First-principles data

hydroxylated (0001) surface of α-Al₂O₃ with a bridging OH density of 15.3 nm⁻², O atom (in C2H6AlO3; bonded to 2 O) of the adsorbed product of the step O-AlMe2* + O3 → O-AlMe(OOOMe)* (earlier: AlMe3 monomer binds at O-H and loses Me as CH4), adsorption density 0.73 nm⁻² by r²SCAN on r²SCAN+rVV10 geometries (remark: the product may have lower forms; less sure, as electrons probably drifted into a level that the hole pulls down) → QTAIM charge of O in the presence of the core hole, including the hole's charge 0.01 e, change in adsorbate Bader electron population from the ground state to the core-hole state (overestimates electron transfer) 0.16
low quartz (SiO₂), phosphorus substituting for oxygen (PO), charge -1, atom: O with 2 Si at 1.59 to 1.64 Å, 3.0 Å from the defect by DFT-r2SCAN → QTAIM atomic charge of O in the ground state -1.63 e, Δq_Bader(O) relative to the pristine bulk -0.01 e
hydroxylated m-HfO₂(1̄11) with terminal and bridging OH coverages of 2.3 and 2.3 nm⁻², surface O atom (bonded to 3 Hf, and to Hf of the adsorbate; 1.2 Å below the adsorbate-free surface's top heavy atom) beside the adsorbed product of the step O-H* + Hf(NEt2)4 → O-Hf(NEt2)3* + HNEt2, adsorption density 0.76 nm⁻² by r²SCAN on r²SCAN+rVV10 geometries (remark: the product may have lower forms) → Q_Bader of O (ground state) -1.37 e, QTAIM charge of O in the presence of the core hole, including the hole's charge -0.84 e